First-principles data

ScBiSb₂Te₆, sheet, +1% biaxial strain in its plane | DFT (PBE) (remark: doubtful) | electron affinity (EA) 4.02 eV
ZrSSe, sheet | r2SCAN meta-GGA | electron affinity (EA) 5.27 eV
In₂SeS, sheet | WC | electron affinity (EA) 4.43 eV
Bi₂Br₃I₃, sheet, +1.2% uniaxial strain in its plane, at right angles to a shortest lattice vector | PW91 (remark: doubtful) | electron affinity (EA) 4.16 eV
CdPb₃O₄, sheet, +2.4% biaxial strain in its plane | DFT (PBEsol) (remark: doubtful) | electron affinity (EA) 2.61 eV
In₆Se₅S, sheet, -1% uniaxial strain along a shortest lattice vector | PBE+D3(BJ) (remark: doubtful) | electron affinity (EA) 4.20 eV
tin(II) oxide, sheet | RPBE | electron affinity (EA) 2.30 eV
boron nitride, sheet | PBE+D3 | electron affinity (EA) 1.16 eV
WMoS₄, sheet | revPBE | electron affinity (EA) 4.11 eV
plumbous bromide, sheet, +4.8% biaxial strain in its plane | DFT (PBEsol) | electron affinity (EA) 4.45 eV
NiSbS3, sheet | MS2 (remark: doubtful: a missing or small moment may come from starting with too little spin, or none) | electron affinity (EA) 4.67 eV
Ge₄SSeTe₂, sheet, +3.2% biaxial strain in its plane | vdW-DF-cx | electron affinity (EA) 3.89 eV
Sn₃BiSb₅Te₁₂, sheet | DFT (PBEsol) | electron affinity (EA) 4.30 eV
Cs2Se, sheet | DFT-LDA | electron affinity (EA) 1.24 eV
Mo3SSe3Te2, sheet, +0.5% biaxial strain in its plane | HSE06@PBE (remark: doubtful) | electron affinity (EA) 3.45 eV
HgSbSeS₂, sheet, +0.8% biaxial strain in its plane | HSE06@PBE | electron affinity (EA) 4.53 eV